| compound | space group | method | result |
|---|---|---|---|
| NaNbO2 | P63/mmc | DD-r2SCANH with spin-orbit coupling | offset of the lowest direct gap above the band gap computed with DD-r²SCANH 0.07 eV |
| SrLa2MnS5 | I4/mcm | DFT-r2SCAN | average volume per atom 24.0 Å³ per atom |
| In2O(PO4) | P-1 | DFT-r2SCAN | enthalpy of formation -2.10 eV per atom |
| NiVCl6 | R-3 | r2SCAN+rVV10 | enthalpy of formation -1.26 eV per atom |